Simulation summary

formula & space group & case & theory & remark & density of electronic states g(E) within roughly 0.4 eV on either side of the Fermi level [states/eV per atom] & spin polarisation of the electronic states near the Fermi level [%] & highest spin magnetic moment among all atomic sites [Bohr magnetons] & orbital moment of the most magnetic element [Bohr magnetons] \\
\hline
Mn$_2$CoIrPt$_4$ & P4/mmm & 2/2 superlattice & PBEsol & not the ground state & 1.063 & 21.97 & 3.321 & 0.087 \\